First-principles data

| Crystal | Symmetry | Method | Remark | Result |
|---|---|---|---|---|
| Au6Zn12Sn | R-3m | DFT-r2SCAN | - | ΔEf -0.12 eV/atom |
| K9Fe2S7 | P213 | r²SCAN+rVV10 | - | minimum Fe–S interatomic distance 2.23 Å; minimum K–S interatomic distance 3.03 Å |
| NiIrZn2 | P4/mmm, #123 | DFT-r2SCAN | - | unscreened free-electron (Drude) plasma energy 5.55 eV; lowest of the three principal unscreened plasma energies 5.07 eV; quasi-static Q_LSPR (−ε1/ε2) at 633 nm 0.16; αs (opaque sample) 39 %; VLT (10 nm film) 22 %; mean imaginary dielectric constant ε₂ due to interband transitions at wavelengths of 800 to 2500 nm 25 |
| GdCuOTe | P4/nmm | DFT-r2SCAN | - | separation of the two highest valence bands in the VBM spin channel 0.00 eV |
| BaAg2Ga2 | P4/nmm, #129 | DFT-r2SCAN | metallic, and in good metals electrons carry most of the heat | K/G 4.50; speed of longitudinal sound waves 3.19 km s⁻¹; transverse wave speed cT 1.32 km s⁻¹; average acoustic velocity 1.49 km s⁻¹; Debye temperature θD 155 K; κph,min 0.40 W/mK |
| Ra2Cu2AmNbO8 | P4/mmm | r²SCAN+U | - | N(EF) with SOC 0.20 per eV per atom |
| Li4Co3O7 | P-1, #2 | r²SCAN+U | - | minimum Co–O interatomic distance 1.83 Å; minimum Li–O interatomic distance 1.98 Å |
| KPdCl3 | C2/m, #12 | r²SCAN+rVV10 | - | electron density-of-states effective mass 4.7 m0; electron effective density of states (Nc) at 300 K 2.5e+20 cm⁻³; energy difference between the first and second conduction bands 0.22 eV; mh 8.7 m0; density of states effective mass of holes 10 m0; effective valence band density of states (300 K) 8.4e+20 cm⁻³ |